First-principles data

rhombohedral ordered Ba0.25Sr0.75O in R-3, temperature: 300 by Boltzmann equation in r2SCAN -> mean relative phonon linewidth at room temperature (r2SCAN) 4.0 %
monoclinic Sr2La2Ge2O9 in P21/c, temperature: 300 by Boltzmann equation in r2SCAN -> mean relative phonon linewidth at room temperature (r2SCAN) 4.9 %, relative coherence contribution to the lattice thermal conductivity at room temperature (r2SCAN) 30 %
CoF2 in Pa-3, temperature: 300 by Boltzmann equation in r2SCAN -> mean relative phonon linewidth at room temperature (r2SCAN) 3.2 %, relative coherence contribution to the lattice thermal conductivity at room temperature (r2SCAN) 10 %
monoclinic Ca11Fe2N10 in Cm, temperature: 300 by Boltzmann equation in r2SCAN -> mean relative phonon linewidth at room temperature (r2SCAN) 2.2 %, relative coherence contribution to the lattice thermal conductivity at room temperature (r2SCAN) 15 %
Ba4AlTaO8 in P21/c, temperature: 300 by Boltzmann equation in r2SCAN -> mean relative phonon linewidth at room temperature (r2SCAN) 3.5 %, wave-like tunneling fraction of the lattice thermal conductivity at room temperature from the Boltzmann transport equation with r2SCAN 37.30 %
pyrite-type NiSe2 in Pa-3, temperature: 300 by Boltzmann equation in r2SCAN -> mean relative phonon linewidth at room temperature (r2SCAN) 0.7 %, wave-like tunneling fraction of the lattice thermal conductivity at room temperature from the Boltzmann transport equation with r2SCAN 2.42 %
monoclinic Cs2Hf7O15 in C2/m, temperature: 300 by Boltzmann equation in r2SCAN -> mean relative phonon linewidth at room temperature (r2SCAN) 1.8 %, wave-like tunneling fraction of the lattice thermal conductivity at room temperature from the Boltzmann transport equation with r2SCAN 12.05 %
orthorhombic Nd2BeO4 in Pna21, temperature: 300 by Boltzmann equation in r2SCAN -> mean relative phonon linewidth at room temperature (r2SCAN) 5.5 %, wave-like tunneling fraction of the lattice thermal conductivity at room temperature from the Boltzmann transport equation with r2SCAN 62.00 %
monoclinic BaYbMg3F10 in P21/c, temperature: 300 by Boltzmann equation in r2SCAN -> mean relative phonon linewidth at room temperature (r2SCAN) 8.1 %
orthorhombic BaSr2Ta2Si2N8 in Pca21, temperature: 300 by Boltzmann equation in r2SCAN -> mean relative phonon linewidth at room temperature (r2SCAN) 4.7 %, wave-like tunneling fraction of the lattice thermal conductivity at room temperature from the Boltzmann transport equation with r2SCAN 58.93 %
monoclinic RbMoF4 in P21/c, temperature: 300 by Boltzmann equation in r2SCAN -> mean relative phonon linewidth at room temperature (r2SCAN) 6.5 %, relative coherence contribution to the lattice thermal conductivity at room temperature (r2SCAN) 58 %
Cu9Cd3SnSb3Se12S in R3, temperature: 300 by Boltzmann equation in r2SCAN -> mean relative phonon linewidth at room temperature (r2SCAN) 8.5 %